| compound | space group | case | theory | E_f [eV] |
|---|---|---|---|---|
| gersdorffite (NiAsS) | P2_13 | neutral nickel on the arsenic site (Ni_As), 24-atom cell, μi = μi(pure element) | r2SCAN+rVV10 | 1.4 |
| AuNiBi | F-43m | neutral Au-on-Bi antisite, 24-atom cell, from the pure elements | OFR2 | 0.9 |